We ran r²SCAN+rVV10 on Cs2TlMnCl6 in P4/mmm and found that its shear modulus is 15 GPa and its Young's modulus is 38 GPa. When TiFe2Zn in Fm-3m is calculated with r²SCAN, the shear modulus is 42 GPa and the Young's modulus is 113 GPa. When Fe4Ge6Ti3 in P21/m is calculated with GGA-PBEsol, the shear modulus is 56 GPa and the Young's modulus is 149 GPa. We ran r²SCAN on O2TeZr2 in I4/mmm and found that its shear modulus is 72 GPa and its Young's modulus is 186 GPa.